{"compound": "delafossite LaCuO2", "space_group": "R-3m", "system": "-1.2% biaxial strain in the (0001) plane", "method": "PBEsol", "theoretical lowest direct bandgap [eV]": 2.462}